- AlSi$_2$NbO$_8$ in I$\bar{4}$m2: PBEsol (remark: doubtful: it includes the strain energy of another functional's geometry) E$_{form}$ -2.71 eV/atom
- GaAl$_4$Sb$_5$ in Cm, (100) in-plane biaxial strain of -2.4%: PET-OMat-S (machine-learned potential) elastic strain energy 11.38 meV atom⁻¹, mean in-plane normal stress in the tension-positive convention -2.536 GPa
- NbNi9In2 in P4/mmm: PET-OMat-S (machine-learned potential) G$_{VRH}$ 76.84 GPa, modulus of elasticity (Hill average) 200.6 GPa, elastic stiffness c11 243.2 GPa, elastic stiffness c12 137.7 GPa, elastic stiffness c13 136.3 GPa, elastic stiffness c33 236.3 GPa
- LiNbO3 in Pm-3m: HSE06@PBE calculated band gap E$_g$ 3.57 eV [measured: LiNbO3 (R3c): band gap = 4.19 eV (ultraviolet reflectivity)]
- rock salt scandium(III) nitride, [001] axis strained uniaxially by +1%: AM05 elastic strain energy 1.227 meV atom⁻¹, uniaxial stress σ (positive in tension) 3.541 GPa
- CsKCr4O9 in C2/m: PBE+U length of lattice vector a 19.41 angstrom, length of lattice vector b 3.865 angstrom, lattice parameter c 11.79 angstrom, conventional unit-cell parameter β 105.2 °
- TlSe-type InGaSe$_2$ in I4/mcm: PBEsol calculated band gap E$_g$ 0.00 eV
- HfSSe in P3m1: r2SCAN+rVV10 V/N 23.7 Å3/atom